First-principles data

At the DFT (PBEsol) level, P replacing N (site 1 of 4) in ordered Hf0.5Ti2.5N2O3 (Cm) (1/12 substitution) shows a substitution energy of 2.91 eV.
According to DFT (PBEsol), the (11-20) surface of CaZnOS (P63mc) (9.3 Å film) has an E_surf of 0.79 J/m².